amorphous InGaZnO4, O atom (bonded to 1 In, 1 Ga and 1 Zn; to 1 In, 2 Ga and 1 Zn without the defect; 3.74 Å from the defect) at interstitial H (charge -1; as a hydroxyl; nearest metals Zn at 2.4 Å, Ga at 2.5 Å, Ga at 2.7 Å, Zn at 2.9 Å and Zn at 2.9 Å) by LAK on r2SCAN geometries (remark: such values missed their lab check; a learned potential made the glass; it may ionize in a larger cell; metals trap two of the electrons, and in HSE06 such forms are almost never as stable as charge +1; the sign means little, as η is near 1) -> oxygen-17 quadrupolar coupling C_Q -3.15 MHz
non-crystalline In–Ga–Zn oxide with [In]:[Ga]:[Zn] = 2:3:1, O atom (bonded to 2 Ga; 1.75 Å from the defect) at interstitial H (charge -1; as a hydroxyl; nearest metals Zn at 2.5 Å, Ga at 2.5 Å, Ga at 2.6 Å, Ga at 2.8 Å and Ga at 3.2 Å) by DFT (r2SCAN) (remark: such values missed their lab check; a learned potential made the glass; metals trap two of the electrons, and in HSE06 such forms are almost never as stable as charge +1) -> oxygen-17 quadrupolar coupling C_Q -6.07 MHz, quadrupolar asymmetry parameter η_Q 0.66